Task: estimate the harmonic transition-state theory on RPBE//rev-vdW-DF2 result for the surface reaction CH3CH2OH_ads → CH3CH2O_ads + H_ads on Ir(111) with 2.9 × 10¹⁴ cm⁻² of preadsorbed CH2CHCH2 (surface cell area 1.03 nm²) (remark: the reactant is unbound in this method, so this means little).
Answer: log10 of the forward rate constant in s⁻¹ (200 °C) 0.9, log10 of the forward rate constant in s⁻¹ (300 °C) 2.7 and log10 of the forward rate constant in s⁻¹ (400 °C) 4.0

Q: What does harmonic transition-state theory on RPBE//rev-vdW-DF2 give for the decomposition of surface-bound Rh(CH2CHCH2)(CO)2 to surface-bound Rh(CH2CHCH)(CO)2 and H on Si-terminated MnP-type RhSi(011) (b < a < c) bearing a Cl precoverage of 7.6 per nm² (surface cell area 1.58 nm²) (remark: the layer rearranges into a higher form than its reference, and a lower one may exist; the barrier may be too low, as DFT didn't follow the whole path; may be too fast, as any rise to the separated fragments isn't counted; the reactant is unbound in this method, so this means little)?
A: The log10 of the forward rate constant in s⁻¹ (200 °C) is 7.3, the log10 of the forward rate constant in s⁻¹ (300 °C) is 8.5 and the log10 of the forward rate constant in s⁻¹ (400 °C) is 9.4.

Q: What does harmonic transition-state theory on r2SCAN+rVV10//rev-vdW-DF2 give for the reaction CH3CH(CH3)NC(CH2)NCH(CH3)CH3* → CH3CH(CH3)NC(CH2)NC(CH3)CH3* + H* on Al/Cu-terminated η2-CuAl(001) (axes b < c < a) (remark: the same calculation in rev-vdW-DF2 missed its lab check on barriers)?
A: The log10 of the forward rate constant in s⁻¹ (200 °C) is 0.2, the log10 of the forward rate constant in s⁻¹ (300 °C) is 2.5, the log10 of the forward rate constant in s⁻¹ (400 °C) is 4.2 and the log10 of the backward rate constant in s⁻¹ (300 °C, per site at unit coverages) is 8.4.

Q: What does harmonic transition-state theory on RPBE//rev-vdW-DF2 give for the reaction Mo((CH3)3CN)2(N(CH3)2)2* → Mo((CH3)3CN)2(N(CH3)2)* + N(CH3)2* on Mo(110) precovered with 14.3 Zn per nm² (1.75 nm² cell) (remark: DFT didn't follow the whole path; may be too fast, as any rise to the separated fragments isn't counted; the reactant is unbound in this method, so this means little)?
A: The log10 of the forward rate constant in s⁻¹ (200 °C) is 8.0, the log10 of the forward rate constant in s⁻¹ (300 °C) is 9.0 and the log10 of the forward rate constant in s⁻¹ (400 °C) is 9.7.